DFT results

formula; symmetry; case; method; result
tetragonal Hf₂MoIn; P4/mmm; 4 GPa; r2SCAN; "average DOS within approximately ±0.2 eV of the Fermi level 0.499 states/eV per atom; avg. Fermi velocity vF 4.543 10⁵ m/s"
GeSc2Te4; R3m; -; rVV10; average DOS within approximately ±0.2 eV of the Fermi level 0.217 states/eV per atom
rhombohedral Sn₂Si₇C; R3m; +1.5% (0001) biaxial strain, out-of-plane dimension fixed; r2SCAN; "average DOS within approximately ±0.2 eV of the Fermi level 0.063 states/eV per atom; strain energy per atom 5.959 meV atom⁻¹; mean biaxial stress (tension positive) 3.053 GPa"
triclinic BeZnPb₂P₂As₂; P1; -; AM05; average DOS within approximately ±0.2 eV of the Fermi level 0.032 states/eV per atom